Simulation summary

We ran DFT-r2SCAN on vacancy-mediated lanthanum diffusion in AlNi [#221] (substituting for Ni, as a complex with a vacant Ni site) (remark: not checked against measurements; may not be converged with the cell's size; the host rearranges differently round the pair and the lone vacancy; in the lowest pair an atom of Al has filled the Ni vacancy and left its own site empty) and found that its binding energy of the solute–vacancy pair (positive values mean binding) is 1.28 eV.

We ran DFT-r2SCAN on an O atom (bonded to 3 Ga; 2.66 Å from the defect) at an O vacancy holding two H (charge +2; as one H on metal and a hydroxyl; the missing O was bonded to 2 Ga and 1 Zn; nearest metals Ga at 1.8 Å, Ga at 2.1 Å, Zn at 2.5 Å, Ga at 2.9 Å and Ga at 3.1 Å) in amorphous Ga-Zn-O with Ga:Zn = 5:1 (remark: such values missed their lab check; a learned potential made the glass) and found that its ¹⁷O QCC (C_Q) is 5.36 MHz and its η$_{Q}$ is 0.30.

When HCOOH(a) → COOH(a) + H(a) on Ru(0001) precovered with 1.3 2,3-dimethylbutadiene/nm² (1.59 nm² cell, dmbd: 2,3-dimethylbutadiene) is calculated with rev-vdW-DF2, the length of the breaking C-H bond in the transition state is 1.36 angstrom, the ν$_{imag}$ of the transition state (magnitude, slab frozen) is 318 cm⁻¹, the net adsorbate charge at the transition state from Bader analysis is -0.60 e and the ΔZPE‡ (forward) is -0.13 eV.

We ran RPBE at r²SCAN's lattice on C on O's site next to Si on Hf's site in HfZrO4 [Pc] (polar orthorhombic phase, Hf and Zr in alternate (001) planes, charge -2, at a 4-fold site of O, C1 symmetry) (remark: the structure may be metastable in r2SCAN) and found that its mean Si–O distance (defect Si to 3 O neighbours) is 1.707 angstrom and its C-Si bond distance at the defect site is 1.824 angstrom.

We ran RPBE on r²SCAN+rVV10 geometries on single Re atom on suspended h-BN monolayer containing one Stone-Wales (5-7-7-5) defect (remark: the same calculation in r2SCAN+rVV10 missed its lab check; a site away from the opening is lower) and found that its E$_{bind}$ at the most favourable binding site, free-atom reference, positive when bound is 2.03 eV and its energy at the most stable site relative to an adatom on the pristine sheet is -2.20 eV.

We ran DD-PBE0 on HSE06 geometries on $\mathrm{O_{P}}$-$\mathrm{Te_{P}}$ in cubic GaP (charge +1, spin 1/2, about C1 symmetry, nucleus: Ga with 4 P at 2.36 Å, 3.87 Å from the atom with the most spin, the higher in isotropic coupling's size of 2 such) (remark: this charge is never the stable one) and found that its spin density integrated over the atom's Voronoi cell is 0.021 electrons.

We ran PBEsol with a finer k-mesh on r²SCAN+rVV10 geometries on a short-circuited TiN(111)/Hf$_{0.5}$Zr$_{0.5}$O$_{2}$(001)/TiN(111) capacitor with a polar Pca2_1 film and N-terminated electrodes (8 cation planes thick, ordered alloy, rock-salt TiN strained to fit the film, abrupt single-domain model, polarization counted from cubic fluorite, with 1/2 O added and 1/2 H added for each outermost cation at its top interface, polarized away from the top interface) (remark: not checked against measurements; an electrode reconstructed; an electrode reconstructed in the reference capacitor; includes any change in the interface's reconstruction) and found that its ΔE (stoichiometric to hydroxylated interface, O$_{2}$ and H$_{2}$ references, 0 K, uncorrected) is -3.50 eV per OH added.

When the ligand transfer F* + B(CH3)3 → CH3* + BF(CH3)2, which hands CH3 to a top Al atom (originally bonded to 3 O and 3 F) on fluorinated α-Al2O3(0001), with 15.3 F per nm² (1.37 nm² cell) is calculated with RPBE//r²SCAN+rVV10 (remark: not checked against measurements; a surface atom is also pulled from its site), the ΔE from separated reactants to adsorbed products, prior to desorption is 1.85 eV.

When the reaction CHCCH(O)CHCCH* + O* → CHCCHCH(O)CC* + OH* on the Rh(100) surface is calculated with RPBE//rev-vdW-DF2 (remark: not checked against measurements), the energy change of the surface reaction, each species adsorbed on its own is 0.12 eV.

When a t-ZrO$_{2}$ (101) slab in vacuum (P42/nmc, 6 cation layers) (indexed on a 3.6 × 3.6 × 5.2 Å cell, with 2 H2O taken up on each face, doped with 2 Al for Zr and 1 O vacancy per 45 Å² cell, dopants in the outermost cation layer) is calculated with r²SCAN+rVV10 (remark: not checked against measurements; includes a lasting rearrangement of the host; sensitive to the arrangement of H; the k-mesh can miss a band edge), the ionisation potential of the dopant-side surface is 7.11 eV, the energy from the valence band maximum to the vacuum level at the far face is 6.88 eV, the electron affinity χ on the dopant side is 2.52 eV, the electron affinity (EA) at the face farther from the dopants is 2.30 eV and the calculated band gap (counting any surface states) is 4.58 eV.

When a surface Hf atom (bonded to 3 O and 3 F, and to O of the adsorbate; 2.7 Å below the adsorbate-free surface's top heavy atom) beside intact adsorbed MeOH on amorphous HfO$_{2}$ bearing 6.7 fluorine atoms per square nanometer (adsorbate coverage of 0.84 per nm²) is calculated with HSE06 ΔSCF on r²SCAN+rVV10 geometries (remark: its lab check passed, but had no case like this; one small patch, and a learned potential made the glass; the surface is metastable, as it has a lower form; a bond of the surface opens; less sure for a transition metal in a compound), the XPS chemical shift of Hf 4f7/2 from the substrate component is 0.71 eV.

When a Ga atom (bonded to 4 O; 2.84 Å from the defect) at an O vacancy (charge +2; the missing O was bonded to 3 Ga; nearest metals Ga at 2.1 Å, Ga at 2.5 Å, Ga at 2.8 Å, Ga at 3.1 Å and Ga at 3.2 Å) in amorphous In-Ga-O with In:Ga = 1:5 is calculated with HSE06 on r²SCAN geometries (remark: such values missed their lab check; a learned potential made the glass; the sign means little, as η is near 1), the gallium-71 quadrupolar coupling C_Q is 14.2 MHz.

When an In atom (bonded to 3 Cl, and to O of the surface) of intact adsorbed InCl3 on Si(100)-(2×1):H,OH with one of each on every dimer and all OH along the same edge of the row (adsorbate coverage of 0.85 per nm²) is calculated with r²SCAN ΔSCF on r²SCAN+rVV10 geometries (remark: its lab check passed, but had no case like this; the surface is metastable, as it has a lower form; its calibration, in a metal, may not carry over; less sure, as electrons probably drifted into a level that the hole pulls down), the BE(In 3d5/2) relative to E$_{vac}$ of the surface prior to adsorption (single-line experimental calibration) is 450.45 eV.

We ran RPBE on Cr at the Σ13 (431)[$\bar{1}$11] STGB in bcc Mo (one solute per 1.01 nm² of boundary area) (remark: only its sign in r2SCAN was checked against measurements) and found that its Rice-Wang change in cleavage work per impurity atom (negative when embrittling), impurity at its minimum-energy site on either cleaved surface is 0.31 eV.

We ran RPBE + dilute-defect thermodynamics on WSi2 [I4/mmm] (0.2 at.% excess Si) (remark: the same calculation in r2SCAN missed its lab check on diffusion in compounds; a lower path may exist; may not be converged with the cell's size) and found that its effective activation energy for diffusion in the basal plane via the Si antisite-vacancy pair at 300 °C (formation + migration) is 5.06 eV, its in-plane (⟂ c) effective diffusion activation energy at 300 °C, divacancy mechanism, including formation and migration terms is 6.12 eV and its effective activation energy of diffusion perpendicular to the c axis at 300 °C, W interstitial mechanism, formation and migration included is 12.26 eV.

When the reaction Ti(N(CH3)2)3(Cp)* → Ti(CH3NCH2)(N(CH3)2)2(Cp)* + H* on Si-terminated C49-TiSi2(021) (axes a < c < b) is calculated with harmonic transition-state theory on optB88-vdW//rev-vdW-DF2 (remark: the same calculation in rev-vdW-DF2 missed its lab check on barriers), the 200 °C forward rate constant, log10(k/s⁻¹) is 6.7, the 300 °C forward rate constant, log10(k/s⁻¹) is 8.1, the 400 °C forward rate constant, log10(k/s⁻¹) is 9.1, the log₁₀(k_−1/s⁻¹), reverse step, per site with θ = 1 for each reacting adsorbate, T = 300 °C is 5.8 and the log10 of the reaction probability per incident gas molecule at 300 °C is -1.6.

We ran binary-encounter-Bethe (BEB) theory on G0W0 levels//ωB97X-D3(BJ) on gaseous IrMe2 (name: dimethyliridium) (remark: not checked against measurements) and found that its total ionization cross section at an incident electron energy of 8 eV is 0.00689 Å², its total ionization cross section at an incident electron energy of 10 eV is 0.811 Å², its total ionization cross section at an incident electron energy of 12 eV is 1.93 Å², its total ionization cross section at an incident electron energy of 15 eV is 3.92 Å², its total ionization cross section at an incident electron energy of 20 eV is 7.34 Å² and its total ionization cross section at an incident electron energy of 30 eV is 11.6 Å².

We ran TASK on r²SCAN geometries on the F-43m phase of GaAs with Hf-for-Ga substitution at 6.25% of the Ga positions (doping level 1.4×10²¹ cm⁻³) (neutral dopants in a periodic supercell, undoped r2SCAN lattice parameters, without SOC) (remark: not checked against measurements) and found that its mean energy of the lowest Hf d minority-channel level in the conduction band above the VB edge is 2.73 eV, its bottom of the lowest Hf d level in the minority-spin channel of the conduction band, relative to the valence band maximum is 2.24 eV, its upper edge of the lowest minority-spin Hf d band in the conduction band, above the VBM is 3.18 eV, its lowest minority-spin CB Hf d level occupation is 0.0 % and its PDOS weight on Hf of the lowest minority-spin Hf-d conduction-band level is 37 %.

We ran harmonic transition-state theory on optB88-vdW//rev-vdW-DF2 on cleavage of nitrogen from surface-bound CHCHN, with C$_{2}$H$_{2}$ and N both staying adsorbed, on Ni$_{2}$Al$_{3}$(10$\bar{1}$1) terminated by aluminum (remark: the same calculation in rev-vdW-DF2 missed its lab check on barriers; the surface itself rearranges; a much lower path may exist) and found that its 200 °C forward rate constant, log10(k/s⁻¹) is 1.0, its 300 °C forward rate constant, log10(k/s⁻¹) is 3.1, its 400 °C forward rate constant, log10(k/s⁻¹) is 4.6 and its log₁₀(k_−1/s⁻¹), reverse step, per site with θ = 1 for each reacting adsorbate, T = 300 °C is -7.9.

When an ordered monolayer of the carboxylic acid C12H24O3 (R-COOH → RCOO* + ½ H2, R = 11-hydroxyundecyl) on pristine (111) facet of Au (4.58 × 10¹⁴ molecules/cm², 1 per cell) is calculated with optB88-vdW on rev-vdW-DF2 geometries (remark: this kind of calculation missed its lab check; such changes were mostly too negative; noisy by about 0.05 eV; without the herringbone reconstruction), the coating-induced work function change is -0.46 eV.

We ran transition-state theory on r²SCAN+rVV10 on a single H adatom on bare CoSi2(111), ending in a Si-Co-Si trilayer (remark: this method missed its lab check on barriers) and found that its hopping rate per path in the easiest direction at 25 °C is 59000 s⁻¹, its hopping rate per path in the easiest direction at 100 °C is 2.9e+06 s⁻¹, its hopping rate per path in the easiest direction at 250 °C is 2.6e+08 s⁻¹ and its hopping rate per path in the easiest direction at 400 °C is 3.3e+09 s⁻¹.

When a pair made of a substitutional vanadium impurity at the silicon site and an interstitial hydrogen atom in 4H-CSi (4H polytype, charge -2, spin 1, on the quasi-cubic site of Si, about Cs symmetry, nucleus: Si with 4 C at 1.83 to 1.93 Å and 1 H at 1.87 Å, 2.94 Å from the atom with the most spin, mean of 2 alike) is calculated with PBEsol on HSE06 geometries (remark: the isotropic part lacks core polarization), the isotropic part of the ²⁹Si hyperfine tensor is -26.7 MHz and the ²⁹Si dipolar hyperfine coupling T (A∥ = a$_{iso}$ + 2T) is -0.85 MHz.

We ran DFT-r2SCAN on N solute at the Σ5(310)[001] STGB in bcc W (one solute per 0.79 nm² of boundary area) (remark: not checked against measurements) and found that its FS segregation energy with the solute in its most stable site on either fracture surface, interstitial site in bulk W as zero (negative = bound) is -3.97 eV.

We ran HISS on In substituting for Si near the a-SiO$_{2}$/a-InGaZnO$_{4}$ interface (interface 2, depth 0.9 Å into a-SiO$_{2}$, 4 oxygen neighbors) (remark: one site in one model; includes a wider rearrangement of the stack; involves a charge at which the stack's own anions bond to each other; not converged with the cell's size; the same calculation in HSE06 missed its lab check) and found that its thermodynamic transition level ε(+1/0) relative to the valence band maximum of amorphous InGaZnO$_{4}$ is 0.24 eV.

We ran DFT-r2SCAN on $\mathrm{Ag_{i}}$ in orthorhombic O$_{3}$PbZr (remark: this charge state isn't settled) and found that its nearest-neighbor Ag-O distance (charge state -3) is 2.38 angstrom and its nearest-neighbor Ag-O distance (charge state -5) is 2.37 angstrom.

When an O atom (bonded to 2 In and 2 Zn; 3.40 Å from the defect) at interstitial H (charge +1; as a hydroxyl; nearest metals Zn at 2.6 Å, In at 2.6 Å, In at 2.7 Å, In at 2.7 Å and In at 2.8 Å) in amorphous mixed oxide of indium, gallium and zinc in the atomic proportions 5:1:3 is calculated with HSE06 on r²SCAN geometries (remark: such values missed their lab check; a learned potential made the glass), the ¹⁷O QCC (C_Q) is -1.23 MHz.

When aqueous [La(C2O4)2(H2O)4]⁻ (dodecahedral, singlet, ligand bound by 4 carboxyl O; ligand, in any protonation state: oxalate) is calculated with ωB97M-V/SMD//B3LYP-D4 with 12 explicit outer waters, the intrinsic atomic orbital charge summed over the explicit outer waters is -0.10 e.

We ran ωB97M-V//ωB97X-D3(BJ) on gaseous Ru(C2H5)Cl3 (remark: a ground state's spin is unsure) and found that its 2S + 1 of the lowest-energy spin state is 1.

When an As atom on the Si site of a Si dangling bond backed by three N, near the interface of Si$_{3}$N$_{4}$ on the polar faces of GaN (interface 2 between GaN (N face, (000$\bar{1}$)) and amorphous Si$_{3}$N$_{4}$, 5.1 Å into the Si$_{3}$N$_{4}$) is calculated with DFT-r2SCAN (remark: one site in one model; shallow levels aren't counted), the equilibrium charge state with E$_{F}$ = E$_{VBM}$ of GaN is 0.00 e and the most stable defect charge when the Fermi energy is at the bottom of the GaN conduction band is -1 e.

When the gas-phase protolysis Ti(CH3)2Cp2 + HCOOH → Ti(HCOO)(CH3)2Cp + CpH is calculated with PBE0-D3(BJ)//ωB97X-D3(BJ) (remark: the same calculation in ωB97M-V missed its lab check on activation energies; part of the path wasn't followed, so the barrier may be higher), the singlet TS enthalpy relative to isolated reactants (T = 298 K) is 83.2 kJ/mol.

When an unsupported 0.68-nm-thick nanosheet with (112) faces, made of AsNb [#109] (6 atomic layers thick, inequivalent surfaces, Nb-terminated top covered by an ordered oxygen overlayer at 3.2 atoms nm⁻²) is calculated with PBEsol on rescaled r²SCAN geometries (remark: functionals differ widely on its moments), the highest atom-resolved magnetic moment is 0.00 Bohr magnetons.

We ran DFT-HSE06 on $\mathrm{C_{B}}$-$\mathrm{C_{B}}$ in h-BN (experimental lattice parameters, charge state +1, S = 1/2, approximately C_2v symmetry) and found that its combined contribution of all boron atoms to the net spin magnetisation is 0.18 electrons, its combined contribution of all carbon atoms to the net spin magnetisation is 0.65 electrons and its combined contribution of all nitrogen atoms to the net spin magnetisation is 0.17 electrons.